Simulation summary

the reaction CH3CH2I* → C2H5* + I* on Ru(0001) precovered with 4.9 C2H5 per nm² (1.02 nm² cell) was studied in harmonic transition-state theory on rev-vdW-DF2 (remark: this method missed its lab check on clean surfaces' barriers; the layer has a lower arrangement that the search missed; the program warned about an electronic state; the search may have missed a lower arrangement of the layer), where its log10 of the rate constant of the forward reaction in s⁻¹ at 200 °C equals 8.7, its log10 of the rate constant of the forward reaction in s⁻¹ at 300 °C equals 9.4, its log10 of the rate constant of the forward reaction in s⁻¹ at 400 °C equals 9.9 and its log10(k_rev/s⁻¹) at 300 °C, per site at unit coverages equals -3.4.